First-principles data

| crystal | case | functional | remark | segregation energy from its most stable form, which pushes one Co off its site into an interstice, in bulk CoSi2 (negative if bound) (most stable site) [eV] |
|---|---|---|---|---|
| interstitial C at the Σ9 (221)[1-10] symmetric tilt grain boundary in fluorite CoSi2 | solute coverage of one atom per 1.27 nm² | r2SCAN | not checked against measurements; it's nearly two separate defects in one place | -0.46 |